First-principles data

| formula | case | functional | remark | shortest bond length Ru-Al [Å] | longest bond length Ru-Al [Å] | shortest bond length Ru-Ru [Å] | longest bond length Ru-Ru [Å] | bond length Ru-C (to the adsorbate) [Å] |
|---|---|---|---|---|---|---|---|---|
| clean (110)-oriented RuAl surface | surface Ru atom (bonded to 6 Al and 4 Ru, and to C of the adsorbate; 0.1 Å above the adsorbate-free surface's top heavy atom) beside intact adsorbed CF3, coverage 1.00 per nm² | r²SCAN+rVV10 | at best metastable, as a reacted form is lower | 2.59 | 2.73 | 2.91 | 3.04 | 2.08 |